crystal; symmetry; case; functional; remark; calculated E_gap [eV]; experimental value
AuCu I; -; -2.4% uniaxial strain along [001]; DFT-HSE06; -; 0.00; -
cubic indium(III) nitride; -; -1.6% biaxial strain in the (001) plane; DFT (LDA); -; 0.00; unstrained InN (zincblende, F-43m): band gap = 0.61 eV (direct)
rocksalt magnesium selenide; Fm-3m, cubic; -; M06-SX; -; 3.06; MgSe (zincblende, F-43m): band gap = 4.0 eV
Ba2MnTeO6; Fm-3m, cubic; -; HSE12; not the ground state; 3.04; -
BTe; P-3m1, trigonal; -; HSEsol; -; 2.35; -
Fe4Ag5; I4/mmm, tetragonal; -; r2SCAN+rVV10; -; 0.00; -
CoAl5; Pmmm; -; DFT-HSE06; -; 0.00; -
Lu2InGe; Amm2, orthorhombic; -; DFT-PBEsol; -; 0.00; -
Cu2Al2SeTe3; C2, monoclinic; -; DFT-HSE06; -; 2.06; -
Zn3CdBi2P2N8; P1, triclinic; -; HISS; -; 2.59; -
PtPdSe4; P-1; -; r2SCAN+D3(BJ); -; 0.00; -
CsAlSe2; Ama2, orthorhombic; -; DFT-PBEsol; -; 2.74; -
Sc2InYN4; C2/m, monoclinic; -; GW (G0W0 from r2SCAN); -; 1.82; -
Cu2HgGeS2Te2; C2, monoclinic; +1% biaxial strain in the (010) plane; DFT-HSE06; -; 0.73; -
TiTa4Mo; C2/m, monoclinic; -0.75% uniaxial strain along [100]; DFT-r2SCAN; -; 0.00; -
Fr2CuAgO4; Amm2; +1% uniaxial strain along [100]; DD-r2SCANH; -; 3.96; -